Calculated properties

Q: What does WC give for ordered Ni₂Hf₀.₅Zr₀.₅Si₂ (#65)?
A: The density of states within about 0.2 eV of the Fermi energy is 0.531 states/eV per atom.